DFT results

Q: What does r2SCAN molecular dynamics give for one impact of a neutral 15 eV Ar atom on bare silicon (100) with p(2×2) dimer buckling (arriving at 90° to the surface plane, directed at a point 0.1 Å from the highest silicon atom, line of approach 0.10 Å from top Si and 1.82 Å from Si 1.4 Å down from the top, target at 0 K, as the force on the impinging particle reaches its maximum) (remark: one trajectory, not a mean)?
A: The force F exerted on the projectile is 18.0 eV/Å, the projectile–nearest Si distance is 1.69 angstrom, the projectile depth below the topmost host atom (negative if above) is -1.35 angstrom and the E_kin,proj is 5.50 eV.

Task: estimate the r2SCAN molecular dynamics result for one impact of a neutral 5 eV H atom on clean Mo(110) surface (incident along the normal, on a line that passes 0.87 Å from Mo at the top and 0.84 Å from Mo 2.1 Å below the top, slab at 0 K, at the moment of the greatest force on the projectile) (remark: one trajectory, not a mean; leaves out the loss to the electrons, which may be larger).
Answer: force F exerted on the projectile 19.0 eV/Å, projectile–nearest Mo distance 1.22 angstrom and projectile depth below the topmost host atom (negative if above) -0.75 angstrom

Task: estimate the r2SCAN molecular dynamics result for one impact of a neutral 35 eV Ar atom on MoS2 monolayer (incident along the normal, aimed at a point 0.1 Å from the middle of the widest gap between the top atoms, on a line that passes 1.73 Å from S at the top and 1.87 Å from S at the top, slab at 0 K, at the moment of the greatest force on the projectile) (remark: one trajectory, not a mean).
Answer: force F exerted on the projectile 14.7 eV/Å, projectile–nearest S distance 1.96 angstrom, projectile depth below the topmost host atom (negative if above) -0.68 angstrom and E_kin,proj 21.90 eV

Task: estimate the r2SCAN molecular dynamics result for one impact of a neutral 25 eV Ar atom on initially bare Cu(111), after adding 9.1 Cl per nm² (incident along the normal, on a line that passes 0.30 Å from Cu 0.5 Å below the top and 1.30 Å from Cu 2.5 Å below the top, slab at 0 K, at the moment of the greatest force on the projectile) (remark: one trajectory, not a mean).
Answer: force F exerted on the projectile 67.6 eV/Å, projectile–nearest Cu distance 1.39 angstrom, projectile depth below the topmost host atom (negative if above) -0.73 angstrom and E_kin,proj 2.46 eV

Q: What does r2SCAN molecular dynamics give for one impact of a neutral 8 eV He atom on clean W(100) surface (incident along the normal, on a line that passes 0.77 Å from W at the top and 1.23 Å from W 1.5 Å below the top, slab at 0 K, at the moment of the greatest force on the projectile) (remark: one trajectory, not a mean)?
A: The force F exerted on the projectile is 25.8 eV/Å, the projectile–nearest W distance is 1.29 angstrom, the projectile depth below the topmost host atom (negative if above) is -0.96 angstrom and the E_kin,proj is 1.97 eV.

Task: estimate the r2SCAN molecular dynamics result for one impact of a neutral 56 eV Ar atom on (0001)-oriented graphite (incident along the normal, aimed at a point 0.1 Å from the highest C atom, on a line that passes 0.10 Å from C at the top and 1.36 Å from C at the top, slab at 0 K, at the moment of the greatest force on the projectile) (remark: one trajectory, not a mean).
Answer: force F exerted on the projectile 61.1 eV/Å, projectile–nearest C distance 1.23 angstrom and projectile depth below the topmost host atom (negative if above) -0.97 angstrom

Task: estimate the r2SCAN molecular dynamics result for one impact of a neutral 35 eV Ar atom on surface-fluorinated monoclinic HfO2(-111) (F areal density 18.3 nm⁻²) (incident along the normal, on a line that passes 1.14 Å from F 1.0 Å above the top and 1.30 Å from Hf 0.5 Å below the top, slab at 0 K, at the moment of the greatest force on the projectile) (remark: one trajectory, not a mean).
Answer: force F exerted on the projectile 21.6 eV/Å, projectile–nearest F distance 1.66 angstrom, projectile depth below the topmost host atom (negative if above) -1.80 angstrom and E_kin,proj 24.77 eV

Q: What does r2SCAN molecular dynamics give for one impact of a neutral 14.3 eV Xe atom on clean Pt(111) surface (at peak projectile force in an impact at 45° to the surface normal on a slab at 0 K, incoming line at perpendicular distances of 1.37 and 0.74 Å from two uppermost Pt atoms) (remark: one trajectory, not a mean)?
A: The force F exerted on the projectile is 21.4 eV/Å, the projectile–nearest Pt distance is 2.02 angstrom, the projectile depth below the topmost host atom (negative if above) is -1.86 angstrom and the E_kin,proj is 8.01 eV.

Q: What does r2SCAN molecular dynamics give for one impact of a neutral 15 eV Ar atom on rearranged form of amorphous SiO2 with F (incident along the normal, on a line that passes 0.56 Å from F 1.4 Å below the top and 0.92 Å from Si 2.3 Å below the top, slab at 0 K, at the moment of the greatest force on the projectile) (remark: one trajectory, not a mean; a learned potential made the glass)?
A: The force F exerted on the projectile is 17.7 eV/Å, the projectile–nearest F distance is 1.75 angstrom and the projectile depth below the topmost host atom (negative if above) is -0.03 angstrom.

Task: estimate the r2SCAN molecular dynamics result for one impact of a neutral 75 eV Ar atom on free monolayer of h-BN (incident along the normal, aimed at a point 0.1 Å from the highest B atom, on a line that passes 0.10 Å from B at the top and 1.38 Å from N at the top, slab at 0 K, at the moment of the greatest force on the projectile) (remark: one trajectory, not a mean).
Answer: force F exerted on the projectile 97.0 eV/Å, projectile–nearest B distance 1.14 angstrom, projectile depth below the topmost host atom (negative if above) -0.92 angstrom and E_kin,proj 32.21 eV